GeNb2Te4 (P-1, no. 2) | r2SCAN+rVV10 | volume per atom 26.4 A^3/atom
Ba3RuH6O (P4/mbm, no. 127) | r2SCAN | volume per atom 14.6 A^3/atom
LaBiTe5 (Cmcm, no. 63) | r2SCAN+D4 | volume per atom 31.6 A^3/atom
Rb2TlBi3 (P-3m1, no. 164) | r2SCAN+rVV10 | volume per atom 41.1 A^3/atom
K3MoO4 (P-1) | r2SCAN+U | volume per atom 17.3 A^3/atom
BeRh2O4 (Fd-3m, no. 227) | r2SCAN | volume per atom 9.6 A^3/atom
La2W3O12 (P-1, no. 2) | r2SCAN0 | volume per atom 18.5 A^3/atom
HfTaN (P3m1, no. 156) | PBEsol | volume per atom 14.1 A^3/atom